Simulation summary

We ran r2SCAN on CeNiPtGe2 (P21/m) and found that its density is 9.96 g/cm³, its energy above competing phases is 16 meV/atom, its cohesive energy is 5.25 eV/atom and its states at Fermi level is 0.62 per eV per atom. When triclinic La8Si5ON14 (P-1) is calculated with r2SCAN, the shear modulus is 69 GPa and the Young's modulus is 178 GPa. We ran vdW-DF3-opt2 on rhombohedral neodymium oxyfluoride (remark: 4f moments left out) and found that its magnetic moment is 0.00 μB per atom. We ran r2SCAN on Tm2MgS4 (Fd-3m) (remark: 4f moments left out) and found that its magnetic moment is 0.00 μB per atom. We ran G0W0 with spin-orbit coupling on tetragonal LiIn5Te8 (P-42m) and found that its calculated band gap is 1.42 eV. We ran HSE06 on CaMg14CrO16 (Pmmm) (remark: the magnetic order is undecided) and found that its largest atomic moment is 3.07 μB, its magnetisation is 0.15 T and its lead of parallel spins over the best other order is 0.0 meV per magnetic atom. We ran the study of a defect (r2SCAN+rVV10, against HSE06's band edges) on an interstitial Fe atom in rhombohedral CdGaSbTe (R3m) and found that its defect's formation energy in mid-gap, under the growth that favours it is 1.92 eV and its interstitial's formation energy in mid-gap, from its element is 1.87 eV. We ran r2SCAN+U on a (010)-oriented monoclinic NaCaMgFeSi4O12 surface (C2) (remark: may be polar) and found that its surface energy is 1.33 J/m².